First-principles data

According to r²SCAN+rVV10, CsAuIBr2 (I4/mmm) has a formation energy of -0.94 eV/atom.